Computed values

With rev-vdW-DF2, we obtain for SiHI2 adsorbed on Ru/Si-terminated CsCl-type RuSi(110) precovered with 2.1 tmm per nm² (0.97 nm² cell, tmm: trimethylenemethane) a shortest bond from adsorbate Si to surface Ru of 2.32 Å, a shortest bond from adsorbate I to surface Ru of 2.78 Å, a longest I-Si bond length within the adsorbate of 2.69 Å and a Si-H bond length within the adsorbate of 1.50 Å.